Simulation summary

According to LDA, a (100)-oriented BaZnO₂ surface (Pna2₁, orthorhombic) (9.5 Å film) has an ionization energy of 3.1 eV.

At the HSE06 level, a neutral Ni-on-Ru antisite in RuNi3Si4 (R3) (32-atom cell) shows a DOS near EF (about ±0.4 eV) of 0.208 states/eV per atom.

At the r²SCAN level, a free-standing 2D crystal of ordered PbS₀.₅Te₀.₅ (remark: doubtful) shows an electron affinity χ of 2.9 eV.

At the r²SCAN level, V_{Au}⁰ in SrAuZn₂Sn (I4mm, tetragonal) (25-atom cell) shows a DOS near EF (about ±0.4 eV) of 0.354 states/eV per atom.

At the PBEsol+DMFT level, Pt_{Ni} in Fe₄NiAl₅ (P4/mmm, tetragonal) (1 in 4) shows a largest persistent d-electron local moment in the paramagnet of 0.692 Bohr magnetons and a max. d-shell μ_inst of 1.767 Bohr magnetons.

At the HSE03 level, a (100)-oriented BaSr₈Ca₄ surface (I4/m, tetragonal) (22.1 Å film) shows a vacuum work function of 2.6 eV.

According to SCAN+rVV10, AgGePS (R3m, rhombohedral) has a DOS near EF (about ±0.4 eV) of 0.087 states/eV per atom.

At the PET-MAD-S 1.6 (machine-learned potential) level, BaMg₃La₂ (P4/mmm, tetragonal) shows a lowest optical phonon frequency at Γ (imaginary shown as negative) of 54.72 cm^-1.